First-principles data

α-quartz SiO2 [P3221], Ir on Si's site, charge -2, spin 1/2, about C1 symmetry, nucleus: Ir with 4 O at 1.98 to 2.05 Å, part of the defect and with the most spin | HSE06 hybrid DFT (remark: transition-metal guests' couplings missed their lab check; much of the isotropic part may be the PAW potential's error; the PAW potential made test molecules' isotropic parts too large; the orbital term is left out, and may be large; the isotropic part lacks core polarization; in a test radical the isotropic part was over 25% off the all-electron value) | ¹⁹³Ir A-tensor principal component of least magnitude -25.7 MHz | intermediate-magnitude principal component of the Ir-193 HFC tensor -45.4 MHz | largest-magnitude principal value of the ¹⁹³Ir hyperfine tensor -106 MHz
antipolar Pbca HfO2 (211) slab in vacuum (5 cation layers), indexed on a 10.0 × 5.2 × 5.0 Å cell, with 4 × (O replaced by 2 F) on each face per 89 Å² cell | one-shot HSE06 on r2SCAN+rVV10 orbitals and geometries (remark: not checked against measurements; the k-mesh can miss a band edge) | ionization energy averaged over both surfaces 9.06 eV | electron affinity averaged over both surfaces 2.94 eV | computed band-gap energy (counting any surface states) 6.13 eV
Ru [#225], in compression along [110], other stresses relaxed | RPBE (remark: the structure may change to another form before the highest stress; past the first instability in r2SCAN) | true stress in compression at 26% strain 232.5 GPa | true stress in compression at 28% strain 274.7 GPa | true stress in compression at 30% strain 335.1 GPa
α-Al2O3 [R-3c], F on O's site next to Mg on Al's site, charge -1, spin 1/2, about C1 symmetry, nucleus: Mg with 1 F at 1.94 Å and 5 O at 1.95 to 2.16 Å, part of the defect, 3.49 Å from the atom with the most spin | DD-PBE0 on HSE06 geometries (remark: this charge is never the stable one; the isotropic part lacks core polarization) | isotropic part of the ²⁵Mg hyperfine tensor -10.9 MHz | axial component b of the ²⁵Mg hyperfine tensor (A∥ = A_iso + 2b) -0.86 MHz
monoclinic ZrO2 [#14], nearest-neighbor Ta_Zr–Vac_O pair, charge -1, on the O site with 4 Zr at 2.15 to 2.27 Å, atom: O with 1 Ta at 2.01 Å and 2 Zr at 2.05 to 2.10 Å, 2.0 Å from the defect | r2SCAN ΔSCF (remark: such values missed their lab check) | O 1s BE shift referenced to the same crystallographic site in the pristine host 0.13 eV | O 1s core-level binding energy shift relative to the average over O sites in the perfect crystal -0.09 eV | initial-state O 1s binding-energy shift with respect to the corresponding site in the pristine crystal 0.26 eV | ΔEB(O 1s) due to final-state effects (vs. the same site in the pristine host) -0.13 eV
4H-SiC, nearest-neighbor C_i–O_i pair, net spin 0 μB at charge +2 and 1 μB at charge +1 | HSE06 + one-dimensional multiphonon theory (remark: such values missed their lab check badly, and real capture can be far faster) | σp(T = 300 K) for direct multiphonon capture of a hole at a defect of charge +1 2.9e-20 cm² | σp(T = 150 K) for direct multiphonon capture of a hole at a defect of charge +1 4.1e-21 cm² | σp(T = 450 K) for direct multiphonon capture of a hole at a defect of charge +1 9.6e-20 cm² | nonradiative hole capture coefficient at 300 K, direct multiphonon emission, for a centre initially in charge state +1 2.7e-13 cm³/s | activation energy of the hole capture cross section near 300 K for charge state +1 0.07 eV
otherwise H-terminated Si(110), band of the Si-Cl stretch of Cl bonded to Si (one mode per cell) at the reacting site after the step GeCl4(g) → GeCl3* + Cl* (at two bonded surface atoms (bare Si and bare Si)), 1.3 nm² cell | rev-vdW-DF2 (remark: the product may have lower forms) | average bond length for the stretching mode 2.098 angstrom